First-principles data

When La2TiN2Te2 (I4/mmm) is calculated with HSE06, the a is 4.150 Å, the c lattice constant is 17.57 Å, the crystallographic density D$_x$ is 6.681 g/cm3, the average distance from each atom to its closest neighbor is 2.513 Å and the average distance between each Te atom and its closest neighbour is 3.008 Å.

When a (0001)-oriented film of Hf$_2$Se (dihafnium selenide) (about 12 Å thick, with Ti for the outermost Hf) is calculated with LDA, the net spin moment is 0.3 μ_B/atom.

We ran r2SCAN on a neutral S vacancy in Cd2Zn3STe4 (Cm) (40-atom cell, from the pure elements) and found that its energy of formation is 2.5 eV.

We ran r2SCAN on the point defect $\mathrm{Ni_{Co}}$ in hexagonal Ir$_3$Co (P$\bar{6}$m2, no. 187) (1 in 9) and found that its substitutional energy is 0.2 eV.